Simulation summary

We ran MGGAC on the (010) surface of Sc2PtSn (P21/m) (8.8 Å film) and found that its density of states N(E) averaged over approximately E_F ± 0.2 eV is 0.450 states/eV per atom. We ran SOGGA on Fe5Sb4 (I4/m, tetragonal) and found that its density of states N(E) averaged over approximately E_F ± 0.4 eV is 0.921 states/eV per atom, its spin polarization ratio near the Fermi energy is -33.61 % and its maximum site-projected spin moment is 2.107 Bohr magnetons.